Computed values

With RPBE//r²SCAN+rVV10, we obtain for the reaction SiH3Cl(g) → SiH2Cl* + H* (dissociative adsorption) at two bonded surface atoms (bare Ge and bare Ge) on otherwise hydrogen-terminated Ge(110) surface (lateral cell area of 1.36 nm²) (remark: r2SCAN+rVV10 missed its lab check on barriers) an activation barrier (from the adsorbed state) of 0.75 eV, a transition-state energy (relative to the separated reactants) of 0.95 eV, a reverse barrier of 1.69 eV and an overall barrier (largest rise from any state to a later one) of 0.95 eV.

With PBE0-D3(BJ), we obtain for gaseous SbH2(NEtMe) a dipole moment of 0.68 D, a HOMO energy of -6.23 eV, a computed HOMO-LUMO gap of 5.62 eV, a zero-point energy of 324.9 kJ/mol, a standard entropy at 298 K of 373 J/(mol K) and a harmonic wavenumber of the strongest infrared band of 1872 cm-1.

With scalar-relativistic r²SCAN, we obtain for a two-atom system of uncharged H and Bi in free space (lowest-energy spin-unrestricted solution found) a net number of unpaired spins (1.3 Å apart) of 2, a net number of unpaired spins (1.4 Å apart) of 2 and a net number of unpaired spins (1.5 Å apart) of 2.

With PBEsol, we obtain for Sn$_{2}$Au$_{2}$Sr in P4/nmm (r2SCAN-relaxed structure) a ballistic conductance per area (across the (001) plane) of 0.354 ×10¹⁵ S/m², a ballistic conductance per area (across the (100) plane) of 0.526 ×10¹⁵ S/m², a ballistic conductance per area (across the (110) plane) of 0.513 ×10¹⁵ S/m², a ballistic conductance per area (across the (101) plane) of 0.517 ×10¹⁵ S/m² and a ballistic conductance per area (across the (111) plane) of 0.509 ×10¹⁵ S/m².

Calculations on interstitial O$_{2}$ in low-density a-InGaZnO$_{4}$ (5.24 g/cm³) (void-adjacent site whose q = 0 configuration is triplet O$_{2}$ with neither O metal-bound) with r2SCAN (remark: a learned potential made the glass; not checked against measurements, and a related check on crystals missed; one site in one model) yield a transition level below conduction band (0/-2) of 0.21 eV, a transition level below conduction band (0/-1) of 0.22 eV and a transition level below conduction band (-1/-2) of 0.20 eV.

With CCSD(T)//ωB97X-D3(BJ), we obtain for the gas-phase ion-pair formation e⁻ + Au(OH) → Au⁺ + OH⁻ + e⁻ (remark: not checked against measurements) a thermochemical threshold energy at 0 K of 9.75 eV.

With ωB97X-D3(BJ), we obtain for gaseous Ta(NtBu)F⁻ (doublet, anion of: (tert-butylimido)fluorotantalum) a zero-point energy of 3.466 eV.

Calculations on yttrium-doped Hf$_{0.5}$Zr$_{0.5}$O$_{2}$ in the polar Pca2_1 phase, Y on 6.25% of cation sites with compensating V_O on 1.56% of O sites ((001) film, 0% biaxial strain, Hf$_{15}$Zr$_{15}$Y$_{2}$O$_{63}$ SQS cell, single domain, axis 1 = long axis, axis 3 ∥ P (fluorite reference)) with r²SCAN+rVV10 yield a clamped-ion piezoelectric constant e33 of 0.60 C/m², an internal-strain part of the piezoelectric constant e33 of -2.01 C/m² and a clamped-ion elastic constant C33 of 430 GPa.